Compound & Symmetry & Case & Theory & Remark & ΔEf [eV atom⁻¹] \\
\hline
SbB₇N₈ & Amm2, No. 38 & - & rev-vdW-DF2 & - & -0.70 \\
LuZrNO₂ & Pmma, No. 51 & - & PBEsol & - & -2.42 \\
BaCa2F6 & P-3m1 & P3m1 order with 17% unlike pairs & PET-MAD-S 1.6+D3(BJ) (machine-learned potential) & - & -4.24 \\
Hf₃VO₈ & Pmmm, No. 47 & - & rSCAN & doubtful: it includes the strain energy of another functional's geometry & -3.33 \\
SnZnS₂ & R3̄m, No. 166 & - & AM05 & doubtful: it includes the strain energy of another functional's geometry & -0.44 \\
La₂Lu₂N₃F₃ & Pm, No. 6 & - & r2SCAN & - & -2.77 \\
GeH₂ & P2₁2₁2₁, No. 19 & - & SCAN & doubtful: it includes the strain energy of another functional's geometry & 0.39 \\
Cr₃PtN & Pm3̄m, No. 221 & spins ferromagnetic & PBEsol & - & -0.43 \\
Mg2ScTa & Pmm2 & - & PET-OMat-S (machine-learned potential) & - & 0.25 \\
Zr₃Al & Pm3̄n, No. 223 & - & PBE & doubtful: it includes the strain energy of another functional's geometry & -0.24 \\
CoNiSi₂ & Pmn2₁, No. 31 & - & PBEsol & - & -0.62 \\
GeSSe & C2 & C2 order & PBEsol & - & -0.27 \\
BaSrHfPbO₆ & Pmm2, No. 25 & - & r2SCAN & doubtful & -2.75 \\
thortveitite-type Y₂Si₂O₇ & - & - & PBE & - & -3.23 \\
Co₃Cu & P6̄m2, No. 187 & - & RPBE & doubtful: it includes the strain energy of another functional's geometry & 0.08 \\
YSc₂In₂N₅ & Imm2, No. 44 & - & SevenNet-l3i5 (machine-learned potential) & - & -0.98 \\